First-principles data

YZrNi2 [Pmmn] by DFT (r2SCAN) -> magnetic moment 0.00 μB per atom
tetragonal YOCl [P4/nmm] by DFT (r2SCAN) -> magnetic moment 0.00 μB per atom
MgAg2Cd [Fm-3m] by DFT-PBE -> magnetic moment 0.00 μB per atom
D019 MoIr3 by DFT (r2SCAN) -> magnetic moment 0.00 μB per atom
Na2GeS3 [C2/m] by DFT (r2SCAN) -> magnetic moment 0.00 μB per atom
CuZr3PS4 [P2/m] by DFT (r2SCAN) -> magnetic moment 0.00 μB per atom
Ca2AgSi [Imma] by DFT (r2SCAN) -> magnetic moment 0.00 μB per atom
Li2ZnGeS4 [Pc] by DFT (r2SCAN) -> magnetic moment 0.00 μB per atom
GdTiAs [I4/mmm] by DFT (r2SCAN) -> magnetic moment 0.00 μB per atom
PdBi [P6_3/mmc] by DFT-PBE -> magnetic moment 0.00 μB per atom
CsPt4Ga4 [I4/m] by r²SCAN+rVV10 -> magnetic moment 0.00 μB per atom
r-BN [R3m] by HSE06+D3 -> magnetic moment 0.00 μB per atom